Computed values

[RPBE] Fe4Ni3 [C2/m]: electronic density of states near the Fermi level (within about 0.2 eV) = 0.960 states/eV per atom, spin polarization near E_F = -65.37 %, largest single-site spin moment (m_max) = 2.689 μ_B
[BLYP] TaS [P-6m2], (11-20) surface, 8.2 Å film: electronic density of states near the Fermi level (within about 0.2 eV) = 0.742 states/eV per atom
[GGA-PBEsol] CaBGeP, (100)-oriented film, about 8 Å thick (on the ordered crystal's own axes), with Pb for the outermost Ge (remark: doubtful): electronic density of states near the Fermi level (within about 0.2 eV) = 0.504 states/eV per atom
[GGA-PBEsol] MnGe [P213], (001) surface, 7.1 Å film: electronic density of states near the Fermi level (within about 0.2 eV) = 0.703 states/eV per atom, spin polarization near E_F = -13.01 %, largest single-site spin moment (m_max) = 3.141 μ_B
[WC] TiC, (001)-oriented film, about 9 Å thick, with Hf for the outermost Ti: electronic density of states near the Fermi level (within about 0.2 eV) = 0.184 states/eV per atom
[GGA-PBEsol] MnGaSn [P4/nmm]: electronic density of states near the Fermi level (within about 0.2 eV) = 0.524 states/eV per atom, spin polarization near E_F = 3.71 %, largest single-site spin moment (m_max) = 2.361 μ_B
[GGA-PBEsol] bcc Fe(110), 9.8 Å film: electronic density of states near the Fermi level (within about 0.2 eV) = 1.147 states/eV per atom, spin polarization near E_F = 21.45 %, largest single-site spin moment (m_max) = 2.413 μ_B
[RPBE] ScTaC2(11-20) [R-3m], 4.8 Å film: electronic density of states near the Fermi level (within about 0.2 eV) = 0.476 states/eV per atom
[GGA-PBEsol] PdNiInSb, (100)-oriented film, about 7 Å thick (on the ordered crystal's own axes): electronic density of states near the Fermi level (within about 0.2 eV) = 0.440 states/eV per atom
[rev-vdW-DF2] ZrPtSe3Te [Cm], two-dimensional structure, 1 layer (remark: doubtful: the k-mesh, or the interpolation on it, may be too coarse): electronic density of states near the Fermi level (within about 0.2 eV) = 0.250 states/eV per atom
[DFT-LDA] Nb2Mo3, (100)-oriented film, about 13 Å thick ({211} on the underlying cubic axes): electronic density of states near the Fermi level (within about 0.2 eV) = 0.762 states/eV per atom
[GGA-PBE] Co2NiCu(100) [I4/mmm], 6.9 Å film: electronic density of states near the Fermi level (within about 0.2 eV) = 1.302 states/eV per atom, spin polarization near E_F = -72.28 %, largest single-site spin moment (m_max) = 1.831 μ_B
[GGA-PBE] Tl2CO [P3m1], (11-20) surface, 5.8 Å film: electronic density of states near the Fermi level (within about 0.2 eV) = 0.323 states/eV per atom
[DFT-LDA] ZrTiSe2Te2 [Pm]: electronic density of states near the Fermi level (within about 0.2 eV) = 0.308 states/eV per atom
[GGA-PBE] TiAl4(11-20) [R-3m], 7.3 Å film (remark: doubtful): electronic density of states near the Fermi level (within about 0.2 eV) = 0.586 states/eV per atom
[GGA-PBE] Ru3Ag [P4/mmm], (110) surface, 5.7 Å film: electronic density of states near the Fermi level (within about 0.2 eV) = 1.417 states/eV per atom
[PW91] fcc Co(111), 16.0 Å film: electronic density of states near the Fermi level (within about 0.2 eV) = 1.005 states/eV per atom, spin polarization near E_F = -69.23 %, largest single-site spin moment (m_max) = 1.734 μ_B
[r2SCAN meta-GGA] NbAsP, (100)-oriented film, about 8 Å thick (on the ordered crystal's own axes), with Ge for the outermost As: electronic density of states near the Fermi level (within about 0.2 eV) = 0.435 states/eV per atom
[vdW-DF2] ScInN2, (110)-oriented film, about 9 Å thick ({100} on the underlying cubic axes), with Ga for the outermost Sc: electronic density of states near the Fermi level (within about 0.2 eV) = 0.096 states/eV per atom
[GGA-PBE] Nb4TiN5 [I4/mmm]: electronic density of states near the Fermi level (within about 0.2 eV) = 0.459 states/eV per atom
[GGA-PBE] L12 NbCo3 [Pm-3m], (111) surface, 12.4 Å film: electronic density of states near the Fermi level (within about 0.2 eV) = 1.355 states/eV per atom
[DFT-LDA] face-centered tetragonal In(110), 4.9 Å film: electronic density of states near the Fermi level (within about 0.2 eV) = 0.670 states/eV per atom
[DFT-LDA] TiTaSi2(100) [Immm], 8.9 Å film (remark: doubtful): electronic density of states near the Fermi level (within about 0.2 eV) = 0.722 states/eV per atom
[GGA-PBEsol] TiMnSi2 [Pmn2_1]: electronic density of states near the Fermi level (within about 0.2 eV) = 0.549 states/eV per atom, spin polarization near E_F = 46.22 %, largest single-site spin moment (m_max) = 0.975 μ_B
[GGA-PBE] HgIn2(100) [I4/mmm], 5.1 Å film: electronic density of states near the Fermi level (within about 0.2 eV) = 0.398 states/eV per atom
[PBE+D3(BJ)] SbGaSe2Te [C2/m]: electronic density of states near the Fermi level (within about 0.2 eV) = 0.310 states/eV per atom
[DFT-LDA] PtTe [R-3m], two-dimensional structure, 3 layers: electronic density of states near the Fermi level (within about 0.2 eV) = 0.487 states/eV per atom
[GGA-PBEsol] rock-salt HfN [Fm-3m]: electronic density of states near the Fermi level (within about 0.2 eV) = 0.300 states/eV per atom, average Fermi velocity = 11.00 10⁵ m/s
[r2SCAN meta-GGA] YAlGe [Cmcm]: electronic density of states near the Fermi level (within about 0.2 eV) = 0.253 states/eV per atom
[optB88-vdW] ReSSe [P-3m1]: electronic density of states near the Fermi level (within about 0.2 eV) = 0.678 states/eV per atom
[GGA-PBEsol] Ba2N(11-20) [R-3m], 3.9 Å film: electronic density of states near the Fermi level (within about 0.2 eV) = 0.608 states/eV per atom
[r2SCAN meta-GGA] B31 NiSi(001), 14.0 Å film: electronic density of states near the Fermi level (within about 0.2 eV) = 0.378 states/eV per atom